Computed values

HSE06 predicts that a substitutional Ir impurity at the Hf site in monoclinic HfO2 (charge -2, spin 1/2, about C1 symmetry, nucleus: O with 3 Hf at 2.04 to 2.13 Å, 3.03 Å from the atom with the most spin) (remark: this charge is never the stable one) has a smallest-magnitude principal value of the ¹⁷O hyperfine tensor of -3.78 MHz, a ¹⁷O principal hyperfine coupling constant (middle by magnitude) of -3.85 MHz, an oxygen-17 hyperfine interaction tensor eigenvalue farthest from zero of -7.66 MHz and an A_iso^core(¹⁷O) of 0.73 MHz.